Computed values

Compound & Theory & Log10 of the forward rate constant in s⁻¹ (200 °C) & Log10 of the forward rate constant in s⁻¹ (300 °C) & Log10 of the forward rate constant in s⁻¹ (400 °C) & Log10 of the backward rate constant in s⁻¹ (300 °C, per site at unit coverages) \\
\hline
dissociation of adsorbed RuCl(CO)$_3$ into adsorbed Ru(CO)$_3$ and Cl on the Al/Ru-terminated RuAl(110) surface & harmonic transition-state theory on RPBE//rev-vdW-DF2 & 13.0 & 13.1 & 13.1 & 12.9 \\